crystal & space group & case & functional & WF [eV] \\
\hline
BiMg$_4$Pd(001) surface & C2/c & d$_{slab}$ = 10.5 Å & r2SCAN meta-GGA & 3.67 \\
LiTaCoAl & F-43m & (110) surface, 8.3 Å film & TASK & 3.11 \\